First-principles data

TaWS2Se2 (P3m1, No. 156), -1.2% (0001) biaxial strain / GGA-PBE / density of states within about 0.2 eV of the Fermi level 0.421 states/eV per atom
Sn2GeSe3 (P-3m1, No. 164), +1.5% (10-10) biaxial strain / PET-OMAD-S (machine-learned potential) / energy relative to the unstrained cell 2.538 meV/atom / mean in-plane stress, positive in tension 1.092 GPa
HfNi4Sn (F-43m, No. 216), -1% (001) biaxial strain / r²SCAN / volume 13.2 Å³/atom
LuWAs3 (R-3c, No. 167) / TPSS (remark: doubtful: it includes the strain energy of another functional's geometry) / energy of formation -0.18 eV/atom
Al3PAs2 (Imm2, No. 44) / GGA-PBEsol / hole mass (harmonic mean over directions) 0.271 m_e / shear modulus (Hill average) 41.45 GPa / Young's modulus (Hill average) 105.4 GPa / Poisson's ratio (Hill average) 0.272 / Vickers hardness (empirical estimate) 6.259 GPa
GaAl3O6 (Cm, No. 8), uniaxial strain ∥ [100]: +2%, transverse dimensions constant / GGA-PBE / mean electron mass 0.34 m_e
CoNiCu (Fmm2, No. 42) / optB88-vdW / net moment 0.70 μB/atom
LiHg3 (P63/mmc, No. 194), +1.2% (0001) biaxial strain / WC / density of states within about 0.2 eV of the Fermi level 0.286 states/eV per atom